DFT results

formula  symmetry  system  method  result
(10-11) Y2Fe17C3 surface  R-3m  top layer Fe, then Fe and Fe4C and, on the other side, top layer 2 Fe, then YFe2  r2SCAN  mean surface energy 2.34 J/m²; mean tensile surface stress averaged over directions 1.1 N/m
(1 1 0) MgHf2In3 surface  Cmmm  top layer In, then Hf and, on the other side, top layer In, then In and Hf  r2SCAN  mean surface energy 1.44 J/m²; mean tensile surface stress averaged over directions 1.4 N/m
(0 0 1) Bi2CuSnS5 surface  Cmc21  top layer S, then CuSn and, on the other side, top layer S, then Bi  r2SCAN  mean surface energy 0.29 J/m²; mean tensile surface stress averaged over directions 0.0 N/m
VMnFeSi  F-43m  (111) surface, ending in V over Fe and, on the other side, ending in Mn over Si  r2SCAN  mean surface energy 3.59 J/m²; mean tensile surface stress averaged over directions 2.6 N/m
(1 0 0) Sc4Pd3Cu surface  P4/mmm  top layer 4 Sc, then Pd3Cu and, on the other side, top layer Pd3Cu, then 4 Sc  r2SCAN  mean surface energy 1.69 J/m²; mean tensile surface stress averaged over directions 0.9 N/m
(1 0 2) PtSi3P2 surface  P1  top layer Si, then 2 Si, Si and Si and, on the other side, top layer SiP3, then P  r2SCAN  mean surface energy 1.33 J/m²; mean tensile surface stress averaged over directions 0.3 N/m
MgV6O15  Cm  (201) surface, ending in MgO over O and, on the other side, ending in O over V  r2SCAN  mean surface energy 0.37 J/m²; mean tensile surface stress averaged over directions 0.3 N/m
Ni3Pb2S2  R-3m  (01-12) surface, ending in S over 2 Ni and, on the other side, ending in NiPb2 over S  r2SCAN  mean surface energy 0.87 J/m²; mean tensile surface stress averaged over directions 1.2 N/m
(1 0 1) FePd3Pt4 surface  I4/mmm  top layer Fe, then Pt and, on the other side, top layer Pt, then Pd, Pt and Pd  r2SCAN  mean surface energy 2.14 J/m²; mean tensile surface stress averaged over directions 1.9 N/m
(1 0 0) Ni2AlO4 surface  Fd-3m  top layer Ni2O4, then Al and, on the other side, top layer Al, then Ni2O4  r2SCAN  mean surface energy 1.25 J/m²; mean tensile surface stress averaged over directions -0.2 N/m
(0 0 1) SrAg2NiF6 surface  P21/c  top layer 2 F, then SrNi and, on the other side, top layer F, then 2 Ag  r2SCAN+U  mean surface energy 0.51 J/m²; filled surface states above valence top 0.36 eV; mean tensile surface stress averaged over directions 0.4 N/m
Ga2VO4  Imma  (011) surface, ending in Ga over Ga and O and, on the other side, ending in Ga over O  r2SCAN  mean surface energy 0.88 J/m²; mean tensile surface stress averaged over directions -0.6 N/m
Ca3Zn9Al2  Immm  (011) surface, ending in Zn over Zn and CaZnAl and, on the other side, ending in Zn over CaZnAl  r2SCAN  mean surface energy 0.99 J/m²; mean tensile surface stress averaged over directions -0.1 N/m
(3 1 1) pyrochlore calcium pyrotantalate surface  -  top layer 3 O, then O and, on the other side, top layer 2 O, then Ca3Ta  r2SCAN  mean surface energy 1.99 J/m²; mean tensile surface stress averaged over directions -0.2 N/m
(0 0 1) Ni5Si surface  Cmmm  top layer 3 Ni, then Ni2Si and, on the other side, top layer Ni2Si, then 3 Ni  r2SCAN  mean surface energy 2.47 J/m²; mean tensile surface stress averaged over directions 2.4 N/m
niobium monoxide (NbO)  Pm-3m  (1 1 0) face, top layer NbO, then Nb2O2 and, on the other side, top layer Nb2O2, then NbO  r2SCAN  mean surface energy 2.53 J/m²; mean tensile surface stress averaged over directions 1.5 N/m
(10-11) Ba4PtO6 surface  R-3c  top layer O, then 2 Ba and, on the other side, top layer Ba, then O  r2SCAN  mean surface energy 1.00 J/m²; empty surface states below conduction bottom 1.27 eV; mean tensile surface stress averaged over directions 0.7 N/m
(0 0 1) AgCuZnSiTe4 surface  I-4  top layer Ag (out of AgCu), then 2 Te and, on the other side, top layer Cu (out of AgCu), then 2 Te  r2SCAN+rVV10  mean surface energy 0.46 J/m²; mean tensile surface stress averaged over directions 0.1 N/m
(0 0 1) Y3Mg2Ir2PdZn surface  Amm2  top layer 2 Mg, then Ir2Pd and, on the other side, top layer Zn, then 2 Y  r2SCAN  mean surface energy 1.21 J/m²; mean tensile surface stress averaged over directions 1.6 N/m
CaCl2·6H2O  P321  (10-11) surface, ending in H over O (out of HO2), H and Cl and, on the other side, ending in H over HO (out of HO2), H, H, O and H  r2SCAN+rVV10  mean surface energy 0.30 J/m²; mean tensile surface stress averaged over directions 0.4 N/m
YRh2  Fd-3m  (110) surface, ending in Rh over YRh and, on the other side, ending in YRh over Rh  r2SCAN  mean surface energy 2.01 J/m²; mean tensile surface stress averaged over directions 1.4 N/m
BaIr2Cu  R3m  (10-11) surface, ending in half a plane of Cu over Ir and, on the other side, ending in half a plane of Cu over Ba  r2SCAN  mean surface energy 1.54 J/m²; mean tensile surface stress averaged over directions 1.1 N/m
(1 0 1) ScCo2RuC surface  P4/mmm  top layer ScCoC, then CoRu and, on the other side, top layer CoRu, then ScCoC  r2SCAN  mean surface energy 2.68 J/m²; mean tensile surface stress averaged over directions 2.8 N/m
(0 0 1) Ba2SrRuO6 surface  I4/m  top layer SrRuO4, then O and, on the other side, top layer O, then 2 Ba  r2SCAN  mean surface energy 0.88 J/m²; mean tensile surface stress averaged over directions 0.6 N/m
(0 1 1) Sr4Ti4O11 surface  Amm2  top layer a half-occupied layer of O, then a half-occupied layer of O and Sr2Ti2O2  r2SCAN  mean surface energy 1.21 J/m²; mean tensile surface stress averaged over directions 0.5 N/m
(0 0 1) CuMg2InSe4 surface  Cm  top layer Mg, then Se and, on the other side, top layer Cu, then Se  r2SCAN+rVV10  mean surface energy 0.54 J/m²; mean tensile surface stress averaged over directions -0.3 N/m
ScZrTi2As2  I4mm  (001) surface, ending in Zr over As and, on the other side, ending in Sc over As  r2SCAN  mean surface energy 1.52 J/m²; mean tensile surface stress averaged over directions -0.7 N/m
(1 1 0) BeAl2SiN4 surface  I-42m  top layer BeSiN2, then Al2N2 and, on the other side, top layer Al2N2, then BeSiN2  r2SCAN  mean surface energy 2.55 J/m²; filled surface states above valence top 0.65 eV; empty surface states below conduction bottom 0.24 eV; mean tensile surface stress averaged over directions -0.6 N/m
LiRh  P-6m2  (10-10) surface, ending in Rh over Li and, on the other side, ending in Li over Rh  r2SCAN  mean surface energy 1.59 J/m²; mean tensile surface stress averaged over directions 0.5 N/m
(0 0 1) Y5GaS9 surface  P-1  top layer 2 S, then Y and, on the other side, top layer S, then S and Y  r2SCAN+rVV10  mean surface energy 0.66 J/m²; filled surface states above valence top 0.31 eV; mean tensile surface stress averaged over directions 0.3 N/m
Pd5CdP  P4/mmm  (001) surface, ending in PdCd over 2 Pd and, on the other side, ending in 2 Pd over P  r2SCAN  mean surface energy 1.37 J/m²; mean tensile surface stress averaged over directions 1.7 N/m
(1 0 0) Tl4SrMn3F12 surface  Im-3m  top layer SrMn3F8, then F and, on the other side, top layer F, then Tl4F2  r2SCAN+U  mean surface energy 0.31 J/m²; mean tensile surface stress averaged over directions 0.9 N/m